dissociation of adsorbed CH3C(C)CCH3 into adsorbed CH3C(C)CCH2 and adsorbed H on the Ru/Si-terminated (110) surface of CsCl-type RuSi by harmonic transition-state theory on r2SCAN+rVV10//rev-vdW-DF2 (remark: the same calculation in rev-vdW-DF2 missed its lab check on barriers) -> log10 of the forward rate constant in s⁻¹ at 200 °C 7.2, log10 of the forward rate constant in s⁻¹ at 300 °C 8.1, log10 of the forward rate constant in s⁻¹ at 400 °C 8.8, log10 of the reverse rate constant in s⁻¹ at 300 °C, per site at unit coverages 9.2
(O2)_i in amorphous In–Ga–Zn–O (In:Ga:Zn = 1:3:2), at a site beside a void where it rests at charge 0 as a triplet O2 molecule, with O bonded to no metal, and O bonded to no metal by HSE (remark: a learned potential made the glass; not checked against measurements, and a related check on crystals missed; one site in one model) -> charge-state transition level (0/2-) under the CBM 0.81 eV, charge-state transition level (0/-) under the CBM 1.25 eV, charge-state transition level (-/2-) under the CBM 0.37 eV
otherwise H-saturated Si(001)(2×1) containing rebonded SB steps, reaction Si(SiH3)4(g) → Si(SiH3)3* + SiH3* (dissociative adsorption) at two neighbouring rebonded atoms at a step's foot (bare Si and bare Si), 4.73 nm² cell by HSE06-D3(BJ)//r2SCAN+rVV10 (remark: not checked against measurements) -> pre-reaction adsorption energy, negative when bound -1.00 eV, reaction energy ΔE, separated reactants → product -3.27 eV
NMe2Pr adsorbed on α-cristobalite SiO2(101) with 4.9 single silanols per nm², coverage 0.61 per nm², intact by RPBE-D3//r2SCAN+rVV10 (remark: the same calculation in r2SCAN+rVV10 missed its lab check) -> adsorption energy E_ads (negative = exothermic) -0.93 eV